compound  case  method  remark  result
OH on CH2CHCHCH2/Mo(110) at a precoverage of 1.8 CH2CHCHCH2/nm²  periodic surface cell of 1.12 square nanometres  r²SCAN+rVV10//rev-vdW-DF2  the same calculation in rev-vdW-DF2 missed its lab check on clean surfaces; the layer has a lower arrangement that the search missed  formation energy (against H2O(g) and H2(g)) -1.49 eV; change in adsorption energy from the clean surface (positive if weaker) 0.07 eV
CH2CHCCH2 on Rh(211) with 5.6 preadsorbed O atoms per nm²  periodic surface cell of 1.07 square nanometres  RPBE//rev-vdW-DF2  the same calculation in rev-vdW-DF2 missed its lab check on clean surfaces; the layer rearranges into a higher form than its reference, and a lower one may exist; the search may have missed a lower arrangement of the layer  formation energy (against CH4(g) and H2(g)) 5.30 eV; change in adsorption energy from the clean surface (positive if weaker) 0.64 eV
interstitial oxygen in amorphous gallium zinc oxide (Ga:Zn = 5:1)  site whose relaxed geometry at charge 0 is a peroxide anion, neighbors Ga at 1.92 and 2.02 Å for one O, Zn at 1.99 Å and Ga at 2.05 Å for its partner, EF at the bottom of the conduction band, ½O2 as reference  DD-PBE0  a learned potential made the glass; not checked against measurements, and a related check on crystals missed; a single hole may be bound too weakly; one site in one model  formation energy (charge -1) -0.83 eV
interstitial hydrogen near the interface between amorphous Al2O3 and the underlying amorphous SiO2  site in a-Al2O3 at 1.5 Å from interface no. 1, bound to 1 O in the +1 state and to 2 Al in the -1 state, Fermi energy at the a-Al2O3 valence band edge, vs. H2 molecules  HISS  one site in one model; its depth differs with its charge; not checked against measurements  formation energy (charge +1) -3.78 eV; formation energy (charge -1) 5.18 eV
O interstitial near the Al2O3/Al0.25Ga0.75N(0001) interface  5.9 Å into the Al0.25Ga0.75N from interface 1, the Ga face, (0001), of Al0.25Ga0.75N against Al2O3, bonded to 1 Al + 3 Ga at charge +2, bonded to 1 Al + 2 Ga at charge -2, Fermi level at the VBM of Al0.25Ga0.75N, against O2 molecules  hybrid DFT (HSE06)  one site in one model; not checked against measurements  formation energy (charge 0) 1.38 eV; formation energy (charge -1) 4.92 eV
Si vacancy defect near the (001) Si/HfSiO4 interface  1.8 Å inside the Si at interface 1, the upper (001) face against HfSiO4, a site bonded to 4 Si, Fermi level at Si VBM, with Si as reservoir  HISS  one site in one model; the defect moves or rebonds away from this site; not converged with the cell's size; not checked against measurements  formation energy (charge -2) 5.61 eV
nitrogen incorporated in place of oxygen in an amorphous Ga-Zn-O network (Ga-to-Zn ratio of 1 to 2)  O site, original bond lengths 1.85 Å (Ga) and 2.01, 2.01, 2.10 Å (Zn), Fermi energy at the CBM, relative to ½N2 and ½O2  DD-PBE0  a learned potential made the glass; not checked against measurements, and a related check on crystals missed; a single hole may be bound too weakly; one site in one model; may include the glass's own relaxation  formation energy (charge 0) 4.94 eV
atomic Ir adsorbed on Si-terminated IrSi(011) (axes b < a < c) precovered with 5.1 F per nm²  1.57 nm² cell  r²SCAN+rVV10//rev-vdW-DF2  the same calculation in rev-vdW-DF2 missed its lab check on clean surfaces; the surface itself rearranges  formation energy (against Ir(s)) 1.44 eV; change in adsorption energy from the clean surface (positive if weaker) 0.11 eV
CH2CCHC(CH2)O adsorbed on Al/Ru-terminated RuAl(110)  -  RPBE//rev-vdW-DF2  the same calculation in rev-vdW-DF2 missed its lab check  formation energy (against CH4(g), H2O(g) and H2(g)) 6.71 eV
interstitial chlorine in amorphous indium gallium oxide (In:Ga = 1:5)  at a site where it is a chloride anion at net charge -1, Cl bound to neighboring In at 2.58 Å and Ga at 2.65 Å, electron chemical potential at the CBM, μ_Cl = ½μ(Cl2)  HISS  a learned potential made the glass; not checked against measurements; one site in one model  formation energy (charge -1) -1.29 eV
B substituting for C close to the interface of SiO2 with the polar 4H-SiC surfaces  1.3 Å into the 4H-SiC from interface 1, the Si face, (0001), of 4H-SiC against SiO2, at a site bonded to 4 Si, Fermi level at the VBM of 4H-SiC, against α-rhombohedral B and graphite  HISS  one site in one model; includes a wider rearrangement of the stack; not checked against measurements  formation energy (charge +1) 3.32 eV
H interstitial near the HfO2–Si(001) interface  0.5 Å into the Si from interface 2, the lower (001) face of Si against HfO2, bonded to 1 O at charge +1, bonded to 2 Hf at charge -1, Fermi level at the VBM of Si, against H2 molecules  hybrid DFT (HSE06)  one site in one model; not checked against measurements  formation energy (charge 0) 1.63 eV
Al(CH3CH(CH2)CH3) adsorbed on Al/Cu-terminated θ-CuAl2(101)  -  optB88-vdW//rev-vdW-DF2  the same calculation in rev-vdW-DF2 missed its lab check  formation energy (against Al(s), CH4(g) and H2(g)) 1.92 eV
SiHCl2 adsorbed on CsCl-type RuSi(110), Ru/Si termination, Cl precoverage 7.2 nm⁻²  periodic surface cell of 0.97 square nanometres  RPBE//rev-vdW-DF2  the same calculation in rev-vdW-DF2 missed its lab check on clean surfaces; the layer rearranges into a higher form than its reference, and a lower one may exist; an adsorbed state may be short-lived  formation energy (against HCl(g), SiH4(g) and H2(g)) -0.50 eV; change in adsorption energy from the clean surface (positive if weaker) 1.66 eV
O(ads) on Ru(10-15) precovered by 1,3-cyclohexadiene at 1.2 molecules per nm²  1.69 nm² cell, chd: 1,3-cyclohexadiene  optB88-vdW//rev-vdW-DF2  the same calculation in rev-vdW-DF2 missed its lab check on clean surfaces  formation energy (against H2O(g) and H2(g)) -0.90 eV
missing oxygen atom in amorphous In-W-Zn oxide with In, W and Zn in the atomic ratio 3:1:2  averaged over 3 sites, each O site surrounded by 3 In + 1 Zn, Fermi level at the conduction band minimum, referenced to ½O2  hybrid DFT (HSE06)  a learned potential made the glass; not checked against measurements; single trapped electrons weren't searched, and may be lower in hybrids; some of its traps are shallow in r2SCAN, and may ionise in a larger cell; at some sites another trap is over 1 eV lower  formation energy (charge 0) 3.21 eV